{"compound": "TiN(100) (clean surface)", "system": "MoOF4 adsorbed on a full inhibitor layer of acetylacetone (enol) (bound by Hacac → C5H7O2* + ½ H2; 3.4 per nm²), 1.78 nm² supercell", "method": "r2SCAN+rVV10", "remark": "its electronic state is in doubt; the adsorbed precursor is ionized, so this holds only at about one per cell", "d_min(F_molecule–H_inhibitor) [Å]": 2.15, "z(Mo, precursor) − z(top heavy atom, undisturbed layer) [Å]": 2.6, "Bader charge of the adsorbate [e]": -0.90}